We ran r2SCAN-D4/SMD//B3LYP-D4 with no outer waters and a literature proton hydration energy on the acid-base equilibrium Ba(C<sub>6</sub>H<sub>5</sub>O<sub>2</sub>)(H<sub>2</sub>O)<sub>8</sub>⁺ = Ba(C<sub>6</sub>H<sub>4</sub>O<sub>2</sub>)(H<sub>2</sub>O)<sub>6</sub>⁰ + 2 H<sub>2</sub>O + H⁺ in aqueous medium (ligand, in any protonation state: catecholate) (remark: the same calculation in ωB97M-V/SMD missed its lab check; the method's mean absolute error on like measurements is 4.0 log units) and found that its −log₁₀ K<sub>a</sub> (T = 25 °C) is 10.8.

We ran PBE0-D3(BJ)/SMD//B3LYP-D4 with no outer waters and a literature proton hydration energy on the aqueous acid–base equilibrium [Hf(C<sub>2</sub>H<sub>3</sub>O<sub>2</sub>)<sub>2</sub>(OH)<sub>2</sub>(H<sub>2</sub>O)<sub>2</sub>] ⇌ H⁺ + [Hf(C<sub>2</sub>H<sub>3</sub>O<sub>2</sub>)<sub>2</sub>(OH)<sub>3</sub>(H<sub>2</sub>O)]⁻ (ligand, in any protonation state: acetate) (remark: the same calculation in ωB97M-V/SMD missed its lab check; the method's mean absolute error on like measurements is 4.1 log units) and found that its −log₁₀ K<sub>a</sub> (T = 25 °C) is 7.7.

We ran ωB97M-V/SMD//B3LYP-D4 with 12 explicit outer waters on H⁺ release from [Bi(C<sub>2</sub>H<sub>7</sub>O<sub>7</sub>P<sub>2</sub>)(H<sub>2</sub>O)<sub>7</sub>]²⁺ yielding [Bi(C<sub>2</sub>H<sub>6</sub>O<sub>7</sub>P<sub>2</sub>)(H<sub>2</sub>O)<sub>6</sub>]⁺ + H<sub>2</sub>O in water (ligand, in any protonation state: 1-hydroxyethane-1,1-diphosphonate) (remark: this method missed its lab check; the method's mean absolute error on like measurements is 1.6 log units) and found that its −log₁₀ K<sub>a</sub> (T = 25 °C) is -3.3 and its ΔG°_rxn(25 °C) is -19.0 kJ mol⁻¹.

When H⁺ release from [Cu(C<sub>2</sub>H<sub>8</sub>N<sub>2</sub>)(H<sub>2</sub>O)<sub>3</sub>]²⁺ yielding [Cu(C<sub>2</sub>H<sub>8</sub>N<sub>2</sub>)(OH)(H<sub>2</sub>O)]⁺ + H<sub>2</sub>O in water (ligand, in any protonation state: ethylenediamine) is calculated with r2SCAN-D4/SMD//B3LYP-D4 with 12 explicit outer waters (remark: the same calculation in ωB97M-V/SMD missed its lab check; the method's mean absolute error on like measurements is 2.6 log units), the −log₁₀ K<sub>a</sub> (T = 25 °C) is 4.2.

When the aqueous equilibrium [Co(NO3)(H2O)5]²⁺ ⇌ [Co(NO3)(OH)(H2O)4]⁺ + H⁺ (ligand, in any protonation state: nitrate) is calculated with r2SCAN-D4/SMD//B3LYP-D4 with no outer waters and a literature proton hydration energy (remark: the same calculation in ωB97M-V/SMD missed its lab check; the method's mean absolute error on like measurements is 4.0 log units; a closed shell was kept, though an open one is lower), the −log₁₀ K<sub>a</sub> (T = 25 °C) is -2.5.

When the aqueous equilibrium [Ce(C<sub>2</sub>H<sub>4</sub>O<sub>2</sub>)(OH)(H<sub>2</sub>O)<sub>7</sub>]³⁺ ⇌ [Ce(C<sub>2</sub>H<sub>3</sub>O<sub>2</sub>)(OH)(H<sub>2</sub>O)<sub>6</sub>]²⁺ + H<sub>2</sub>O + H⁺ (ligand, in any protonation state: acetate) is calculated with ωB97M-V/C-PCM//B3LYP-D4 with no outer waters and a literature proton hydration energy (remark: the same calculation in ωB97M-V/SMD missed its lab check), the −log₁₀ K<sub>a</sub> (T = 25 °C) is -14.7.

When the aqueous equilibrium [Hf(HPO4)(H2PO4)(OH)(H2O)3] ⇌ [Hf(HPO4)2(OH)(H2O)2]⁻ + H2O + H⁺ (ligand, in any protonation state: phosphate) is calculated with ωB97M-V/SMD//B3LYP-D4 with no outer waters and a literature proton hydration energy (remark: this method missed its lab check; the method's mean absolute error on like measurements is 4.1 log units), the −log₁₀ K<sub>a</sub> (T = 25 °C) is -0.4 and the ΔG°_rxn(25 °C) is -2.5 kJ mol⁻¹.

When the reaction [La(C<sub>2</sub>H<sub>6</sub>O<sub>7</sub>P<sub>2</sub>)(H<sub>2</sub>O)<sub>6</sub>]⁺ ⇌ [La(C<sub>2</sub>H<sub>5</sub>O<sub>7</sub>P<sub>2</sub>)(H<sub>2</sub>O)<sub>5</sub>] + H<sub>2</sub>O + H⁺ in aqueous solution (ligand, in any protonation state: 1-hydroxyethane-1,1-diphosphonate) is calculated with PBE0-D3(BJ)/SMD//B3LYP-D4 with no outer waters and a literature proton hydration energy (remark: the same calculation in ωB97M-V/SMD missed its lab check; the method's mean absolute error on like measurements is 4.1 log units), the −log₁₀ K<sub>a</sub> (T = 25 °C) is 7.2.

We ran PBE0-D3(BJ)/SMD//B3LYP-D4 with 12 explicit outer waters on the formation of neutral [Pt(CH<sub>2</sub>N<sub>5</sub>)(OH)(H<sub>2</sub>O)<sub>2</sub>] and H⁺ from the [Pt(CH<sub>3</sub>N<sub>5</sub>)(OH)(H<sub>2</sub>O)<sub>2</sub>]⁺ cation in water (ligand, in any protonation state: 5-aminotetrazolate) (remark: the same calculation in ωB97M-V/SMD missed its lab check; the method's mean absolute error on like measurements is 2.2 log units) and found that its −log₁₀ K<sub>a</sub> (T = 25 °C) is 2.8.

We ran PBE0-D3(BJ)/SMD//B3LYP-D4 with 12 explicit outer waters on the acid–base equilibrium [Pd(C<sub>2</sub>H<sub>7</sub>NO)(H<sub>2</sub>O)<sub>2</sub>]²⁺ ⇌ H⁺ + [Pd(C<sub>2</sub>H<sub>6</sub>NO)(H<sub>2</sub>O)<sub>2</sub>]⁺ in aqueous medium (ligand, in any protonation state: ethanolamine) (remark: the same calculation in ωB97M-V/SMD missed its lab check; the method's mean absolute error on like measurements is 2.2 log units) and found that its −log₁₀ K<sub>a</sub> (T = 25 °C) is 0.1.

When the aqueous-phase deprotonation [Sc(C<sub>4</sub>H<sub>5</sub>O<sub>6</sub>)(H<sub>2</sub>O)<sub>6</sub>]²⁺ → [Sc(C<sub>4</sub>H<sub>4</sub>O<sub>6</sub>)(H<sub>2</sub>O)<sub>4</sub>]⁺ + H⁺ + 2 H<sub>2</sub>O (ligand, in any protonation state: L-tartrate) is calculated with ωB97M-V/C-PCM//B3LYP-D4 with no outer waters and a literature proton hydration energy (remark: the same calculation in ωB97M-V/SMD missed its lab check), the −log₁₀ K<sub>a</sub> (T = 25 °C) is -8.5.

When the aqueous equilibrium [Sr(C2H5O7P2)(H2O)7]⁻ ⇌ [Sr(C2H4O7P2)(H2O)5]²⁻ + 2 H2O + H⁺ (ligand, in any protonation state: 1-hydroxyethane-1,1-diphosphonate) is calculated with ωB97M-V/SMD//B3LYP-D4 with 12 explicit outer waters (remark: this method missed its lab check; the method's mean absolute error on like measurements is 1.6 log units), the −log₁₀ K<sub>a</sub> (T = 25 °C) is 3.6 and the ΔG°_rxn(25 °C) is 20.4 kJ mol⁻¹.